DFT results

[PBEsol] ZrTiSi₂ (space group No. 26): volume = 16.0 A^3/atom
[PBEsol] GeP, sheet, +1.2% biaxial strain in its plane (remark: doubtful): m_h* (harmonic average over directions) = 1.160 mₑ